1. monoclinic gallium(III) oxide, complex of interstitial lithium and carbon at the oxygen position, in its lowest form at each charge: DD-r²SCAN (remark: not checked against measurements) relaxation volume ΔV_rel of the +1 charge state, Fermi energy at the valence band edge 10.6 Å3, relaxation volume in charge state +1 with the Fermi level at the conduction band minimum 17.8 Å3, ∂E^f/∂ε_biax, (001) plane, tensile ε > 0, q = +1, E_F = VBM -381 meV/%, dE_f/dε (uniaxial stress ∥ [100], tensile ε > 0, q = +1, E_F = E_VBM) -188 meV/%
2. Mo3Al (#223), H at a vacancy trap on the Al sublattice, H next to 3 Mo: r²SCAN (remark: rough, from a coarse k-mesh) Ω_rel -4.6 Å3
3. PdAl (P213), Pd on Al's site: r²SCAN relaxation volume in a 216-site supercell 3.2 Å3, minimum interatomic distance between the defect atom and Pd 2.71 Å, Bader charge of the Pd defect atom -0.49 e
4. CsCl-type nickel monoaluminide, silicon at the nickel position: r²SCAN (remark: not checked against measurements) Ω_rel 4.6 Å3, strain derivative of the formation energy under tensile biaxial strain in the (001) plane -37 meV/%, slope of defect formation energy vs. axial tensile strain, uniaxial stress in the [100] direction -11 meV/%
5. α-quartz SiO2 (P3221), interstitial K, in the lowest form on its migration path: GGA-PBEsol (remark: depends on the cell's size; not checked against measurements) relaxation volume ΔV_rel of the +1 charge state, Fermi energy at the valence band edge 32.9 Å3, relaxation volume in charge state +1 with the Fermi level at the conduction band minimum 45.4 Å3
6. zinc-blende silicon carbide, boron at the carbon position, in its lowest form at each charge: DD-r²SCAN (remark: not checked against measurements) relaxation volume ΔV_rel of the -1 charge state, Fermi energy at the valence band edge 5.4 Å3, relaxation volume in charge state -1 with the Fermi level at the conduction band minimum 5.7 Å3, ∂E^f/∂ε_biax, (001) plane, tensile ε > 0, q = -1, E_F = VBM -106 meV/%, dE_f/dε (uniaxial stress ∥ [110], tensile ε > 0, q = -1, E_F = E_VBM) -56 meV/%
7. carbon (C) (#227), complex of a monovacancy and a substitutional tin impurity, in the lowest form on its migration path: r²SCAN (remark: depends on the cell's size; this method missed its lab check) relaxation volume ΔV_rel of the -2 charge state, Fermi energy at the valence band edge 11.6 Å3, relaxation volume in charge state -2 with the Fermi level at the conduction band minimum 9.9 Å3
8. rhenium (Re) (#194), H–vacancy complex, H next to 3 Re: r²SCAN (remark: rough, from a coarse k-mesh) Ω_rel -3.1 Å3
9. ferroelectric orthorhombic hafnia, fluorine at the oxygen position, in its lowest form at each charge: HSE (remark: not checked against measurements) relaxation volume ΔV_rel of the +1 charge state, Fermi energy at the valence band edge 0.7 Å3, relaxation volume in charge state +1 with the Fermi level at the conduction band minimum 2.1 Å3, ∂E^f/∂ε_biax, (001) plane, tensile ε > 0, q = +1, E_F = VBM -11 meV/%, dE_f/dε (uniaxial stress ∥ [100], tensile ε > 0, q = +1, E_F = E_VBM) -24 meV/%
10. germanium (Ge), complex of interstitial oxygen and a monovacancy, in its lowest form at each charge: HSE relaxation volume ΔV_rel of the -1 charge state, Fermi energy at the valence band edge -11.2 Å3, relaxation volume in charge state -1 with the Fermi level at the conduction band minimum -19.4 Å3, min. slope of formation energy vs. (001) biaxial tensile strain across orientational variants of the defect, q = -1, E_F = VBM -3 meV/%, biaxial strain coefficient of the defect formation energy ((001) plane, tensile positive), highest value over all orientations, charge state -1, Fermi energy at the valence-band edge 202 meV/%, strain derivative of the defect formation energy for uniaxial stress along [110] (tensile strain positive), charge state -1, E_F at the VBM, minimum over defect orientations -1 meV/%, max. dE_f/dε over orientations (uniaxial stress ∥ [110], tensile ε > 0, q = -1, E_F = E_VBM) 138 meV/%
11. IGZO (InGaZnO4) (#10), complex of nitrogen at the oxygen position and aluminum at the gallium position, with its cations ordered, in its lowest form at each charge: DD-r²SCAN (remark: not checked against measurements) relaxation volume ΔV_rel of the +2 charge state, Fermi energy at the valence band edge 9.5 Å3, relaxation volume in charge state +2 with the Fermi level at the conduction band minimum 16.9 Å3
12. silicon (Si), complex of a monovacancy and a substitutional carbon impurity, in its lowest form at each charge: r²SCAN (remark: the spin is unsure) relaxation volume ΔV_rel of the 0 charge state -28.7 Å3, minimum dE_f/dε over defect orientations for biaxial tensile strain in the (001) plane, charge state 0 174 meV/%, biaxial strain coefficient of the defect formation energy ((001) plane, tensile positive), highest value over all orientations, charge state 0 312 meV/%, dE_f/dε for uniaxial stress ∥ [110] (ε > 0 in tension, q = 0, min. over orientations) 27 meV/%, rate of change of the formation energy with uniaxial-stress tensile strain along [110], q = 0, highest value over orientations 265 meV/%